LDA gives Co3CuO (space group Pm-3m) a mean atomic volume of 9.8 Å³ per atom.

PBEsol predicts that La2Y3ScO9 (space group P3m1, No. 156) has a mean atomic volume of 13.8 Å³ per atom.

r²SCAN predicts that Cs4Ca2Cl4IBr3 (space group Amm2, No. 38) (-0.5% [010] uniaxial strain) has a mean atomic volume of 38.7 Å³ per atom.

rMS-RPBEl predicts that Rh3Zn (space group Imm2) (remark: doubtful: it includes the strain energy of another functional's geometry) has a ΔE_f of -0.16 eV per atom.

r²SCAN predicts that VW3 (space group Immm, No. 71) (-1.6% equibiaxial strain in (010)) has a near-Fermi-level density of states (DOS, window half-width ≈ 0.2 eV) of 0.382 states/eV per atom, an average Fermi velocity of 7.200 10⁵ m/s, a strain energy per atom of 12.34 meV per atom and a direction-averaged in-plane stress σ_ip (positive for tension) of -8.127 GPa.

PBEsol gives SnHg2STe2 (space group C2/m, No. 12) a near-Fermi-level density of states (DOS, window half-width ≈ 0.4 eV) of 0.316 states/eV per atom.

r²SCAN gives TaNb4TiC3 (space group Cm, No. 8) a ΔE_f of -0.67 eV per atom.

vdW-DF2 gives AlB2-type vanadium diboride (space group P6/mmm, No. 191) (in the MnB2 lattice) a near-Fermi-level density of states (DOS, window half-width ≈ 0.4 eV) of 0.364 states/eV per atom.

SevenNet-l3i5+D3(BJ) (machine-learned potential) predicts that Rb3NbO4 (space group I-42m) has a bulk modulus B of 34 GPa.

r²SCAN+D3(BJ) predicts that PtTa2S4Se2 (space group C2/m, No. 12) (P = 1.5 GPa) has a near-Fermi-level density of states (DOS, window half-width ≈ 0.2 eV) of 0.141 states/eV per atom.

r²SCAN gives Ba4Au2BiP (space group Pmmm, No. 47) a Debye temperature from elastic constants of 170.8 K.

PBEsol gives Ti3Ta2AlC2 (space group P3m1, No. 156) a bulk modulus B of 167 GPa.

HSE06 gives PtAg3 (space group I4/mmm) a near-Fermi-level density of states (DOS, window half-width ≈ 0.2 eV) of 0.230 states/eV per atom, an average Fermi velocity of 11.92 10⁵ m/s, a modulus of rigidity (Hill average) of 38.08 GPa, a modulus of elasticity (Hill average) of 103.5 GPa, an elastic stiffness c11 of 153.1 GPa and an elastic stiffness c12 of 99.11 GPa.

MACE-MPA-0 (machine-learned potential) gives LuNi2 Laves phase (in the PuNi2 lattice) a bulk modulus B of 110 GPa.

TPSSh predicts that Cd3Zn5S6Te2 (space group P3m1, No. 156) (+1.6% equibiaxial strain in (0001)) has a computed smallest valence-to-conduction band gap at the same k-point of 1.113 eV.

r²SCAN gives MoSbF6 (space group P3) (remark: not the ground state; doubtful: it includes the strain energy of another functional's geometry) an energy relative to the R-3 ordering of 0.101 meV per atom.

r²SCAN gives Mo5Fe (space group C2/m, No. 12) a net spin moment of 0.47 μB/atom.

r²SCAN+SOC predicts that Hf2Ti2Cd2AlGa (space group Pmm2, No. 25) has a near-Fermi-level density of states (DOS, window half-width ≈ 0.4 eV) of 0.779 states/eV per atom.

HSE06 gives Mg2Cd2S3Se (space group R3m, No. 160) a computed smallest valence-to-conduction band gap at the same k-point of 2.280 eV.

TASK gives Sc2FeCo3 (space group R-3m, No. 166) (+1.6% equibiaxial strain in (0001)) a computed E_gap of 0.00 eV.

PBEsol gives Ti2Fe2Rh2GaAl (space group P-4m2) a modulus of rigidity (Hill average) of 116.8 GPa, a modulus of elasticity (Hill average) of 297.0 GPa, an elastic stiffness c11 of 373.5 GPa, an elastic stiffness c12 of 134.4 GPa, an elastic stiffness c13 of 141.5 GPa and an elastic stiffness c33 of 366.9 GPa.

PBEsol predicts that Mn2HfTeO8 (space group Cmmm) has a computed E_gap of 0.00 eV.

rMS-RPBEl gives Ta3AgAu2Zn6 (space group Cmmm) a near-Fermi-level density of states (DOS, window half-width ≈ 0.4 eV) of 0.369 states/eV per atom.

HSE06 gives SrPdBr6 (space group R-3) (+2% uniaxial strain along [1-100]) a computed smallest valence-to-conduction band gap at the same k-point of 1.894 eV.